[r²SCAN] LiAlH4 (P21/c): frequency of the most intense Raman mode in the 1500–3000 cm⁻¹ range = 1668 cm^-1, Raman scattering efficiency of the strongest peak in the 1500–3000 cm⁻¹ range = 579.3 10⁻⁹ per cm and steradian, Raman efficiency summed over all non-longitudinal modes between 1500 and 3000 cm⁻¹ = 602.3 10⁻⁹ per cm and steradian, integrated intensity of the strongest Raman peak between 1500 and 3000 cm⁻¹ relative to the whole spectrum = 66 %
[r²SCAN] NaGaH4 (I41/a): frequency of the most intense Raman mode in the 1500–3000 cm⁻¹ range = 1852 cm^-1, Raman scattering efficiency of the strongest peak in the 1500–3000 cm⁻¹ range = 746.5 10⁻⁹ per cm and steradian, Raman efficiency summed over all non-longitudinal modes between 1500 and 3000 cm⁻¹ = 1073.0 10⁻⁹ per cm and steradian, integrated intensity of the strongest Raman peak between 1500 and 3000 cm⁻¹ relative to the whole spectrum = 48 %